First-principles data

Crystal; Space group; System; Method; Remark; Result
gold; #225; bismuth diffusion by exchange with a vacancy, replacing gold, with a gold-site vacancy as its partner; r2SCAN; -; "bismuth Bader net charge in the minimum-energy state 0.78 e; μ(Bi) in the lowest-energy state 0 μB; ground-state relaxation volume 3.6 Å^3; minimum Bi-Au distance in the ground state 2.91 Å"
NiSi2; Fm-3m; Bi migration by the vacancy mechanism, on Si's site, paired with a vacancy of Si; r2SCAN; -; "bismuth Bader net charge in the minimum-energy state 0.42 e; μ(Bi) in the lowest-energy state 0 μB; ground-state relaxation volume 7.3 Å^3; minimum Bi-Ni distance in the ground state 2.46 Å; minimum Bi-Si distance in the ground state 2.85 Å"
interstitial Bi in amorphous Ru37Ta37N26; -; largest interstitial voids as initial sites, relaxed, arithmetic mean over sites; r2SCAN; a learned potential made the glass; "Bader charge of Bi at its equilibrium site -0.27 e; Bader volume of Bi at its equilibrium site 24.4 Å^3; local magnetic moment of Bi in the relaxed position 0 μB; minimum interatomic distance to Bi at its resting site 2.68 Å"
interstitial Bi in amorphous Ta4N5; -; largest interstitial voids as initial sites, relaxed, arithmetic mean over sites; r2SCAN; a learned potential made the glass; "Bader charge of Bi at the transition state of the easiest hop 0.24 e; Bader atomic volume of Bi at the saddle point of the lowest-barrier jump 25.7 Å^3; local magnetic moment of Bi at the transition state of the lowest-barrier jump 0 μB; nearest-neighbour distance of Bi at the saddle point of the lowest-barrier hop 2.42 Å"